compound	space group	system	method	remark	result	measured
Fe2CoPd2Ni	P4mm	-	EAM (force field)	-	volume 12.6 Å³ per atom	-
Cd6Se3STe2	C2	-	HSE06	-	mean distance from Se to its 4 nearest neighbours 2.676 Å; mean distance from S to its 4 nearest neighbours 2.582 Å	-
SnSrS₂	R-3m	on the lattice of SrPbS2	HSE06	without LO-TO splitting	highest zone-center phonon frequency 237 cm⁻¹	-
In5Al3P8	R3m	-	PET-MAD-S 1.6 (machine-learned potential)	without LO-TO splitting	highest zone-center phonon frequency 456 cm⁻¹	-
ScRbGeBr₃Cl₃	P1	-	LAK	-	theoretical smallest direct gap 3.339 eV	-
Pd2AgSn2	P-3m1	-	PET-OMat-S (machine-learned potential)	-	shear modulus (Hill average) 23.89 GPa; Young's modulus (Hill average) 65.96 GPa; elastic constant C11 116.6 GPa; elastic constant C12 81.46 GPa; elastic constant C13 66.51 GPa; elastic constant C33 174.0 GPa	-
Al₃PAsSb	C222₁	-	PBE0+SOC	-	theoretical smallest direct gap 2.384 eV	-
ZnPd₂MgLa	I-4m2	on the lattice of SrMgPd2Zn	r2SCAN	-	density of states within about 0.2 eV of the Fermi level 0.503 states/eV per atom; Drude plasma energy (mean over directions) 4.924 eV; Drude plasma energy (in the basal plane) 5.145 eV; Drude plasma energy (along c) 4.451 eV; resistivity times mean free path, ρλ (mean over directions) 13.62 10⁻¹⁶ Ω m²; resistivity times mean free path, ρλ (in the basal plane) 12.50 10⁻¹⁶ Ω m²	-
GaNi₃Ba₂	Pmm2	-	r2SCAN	-	elastic Debye temperature 217.1 K	-
CdZr₄	I4/mmm	-	PBEsol	-	resistivity at 300 K 56.0 μΩ cm	-
RbIO3	Pmn21	-	PBEsol	-	density 4.850 g/cm³; lattice constant a 6.310 Å; lattice constant b 4.449 Å; lattice constant c 6.351 Å; mean distance from the Rb site to its 12 nearest neighbours 3.179 Å	RbIO3 (R3m): density = 4.471 g/cm³ (305 K)
PtTiSi	Pnma	-	PBEsol	-	bulk modulus 206 GPa	-
NiGe	P4/nmm	-	PBEsol	without LO-TO splitting	highest zone-center phonon frequency 284 cm⁻¹	-
MoCu	Pmmn	-	WC	doubtful: it includes the strain energy of another functional's geometry	formation energy 0.24 eV per atom	-
Ag₃CaSi₂	Cmmm	-	r2SCAN	-	volume 18.7 Å³ per atom	-
Cu₂CaSiAs	I4mm	-	HSE06	-	density of states within about 0.2 eV of the Fermi level 0.164 states/eV per atom	-
AlYF₆	Fm-3m	+3% biaxial strain in the (001) plane, other dimensions held	r2SCAN	-	energy relative to the unstrained cell 22.14 meV/atom; mean in-plane stress, positive in tension 6.953 GPa	-
AlPt₂Mg	I4/mmm	on the lattice of MgPt2In	HISS+SOC	-	theoretical band gap 0.00 eV	-
Ni₃Ti₅	P4/mmm	-	PBEsol	-	density of states within about 0.2 eV of the Fermi level 1.097 states/eV per atom; shear modulus (Hill average) 48.89 GPa; Young's modulus (Hill average) 132.7 GPa; elastic constant C11 219.2 GPa; elastic constant C12 105.8 GPa; elastic constant C13 141.8 GPa	-
Al₂CO	P-4m2	-	PBEsol	without LO-TO splitting	highest zone-center phonon frequency 798 cm⁻¹	-
FeVF₆	R-3	-	HSE06	-	formation energy -3.04 eV per atom	-
In₆N₃PAs₂	P31m	at 2 GPa	OFR2	-	density of states within about 0.4 eV of the Fermi level 0.140 states/eV per atom	-
WSnCu₆Se₄S₄	Imm2	-	r2SCAN	-	formation energy -0.44 eV per atom	-
AgPd	Pmmn	-	mBEEF	-	density of states within about 0.2 eV of the Fermi level 0.541 states/eV per atom; mean Fermi velocity 4.542 10⁵ m/s	-
AlGaSc₄N₆	Amm2	-	TM	-	formation energy -1.49 eV per atom	-
chalcopyrite AgGaS2	I-42d	-1.5% biaxial strain in the (110) plane	r2SCAN	-	lowest optical phonon at the zone centre (negative if imaginary) 29.84 cm⁻¹	-
V₄Ti₄C₃N	I4mm	-	PBEsol	-	density of states within about 0.4 eV of the Fermi level 0.693 states/eV per atom; shear modulus (Hill average) 133.1 GPa; Young's modulus (Hill average) 333.8 GPa; elastic constant C11 450.3 GPa; elastic constant C12 114.9 GPa; elastic constant C13 134.2 GPa	-
PbCdSn2S4	C2/m	-	r2SCAN	-	density 5.801 g/cm³; mean distance to the nearest neighbour 2.684 Å; lattice constant a 13.50 Å; lattice constant b 4.109 Å; lattice constant c 7.198 Å; β of the conventional cell 100.7 °	-
AgCuIn2Te4	I-42m	+1% biaxial strain in the (001) plane	r2SCAN	-	strain normal to the (001) plane -1.296 %	-
NaYSSe	Cmm2	on the lattice of YAgSSe	PBEsol	without LO-TO splitting	highest zone-center phonon frequency 410 cm⁻¹	-
Zn₄SSe₃	Cm	-	GW (G0W0@HSE06)	-	theoretical smallest direct gap 3.083 eV	-
Ga₇P₃As₃Sb	R3m	+2.4% uniaxial strain along [0001]	r2SCAN	without LO-TO splitting	highest zone-center phonon frequency 361 cm⁻¹	-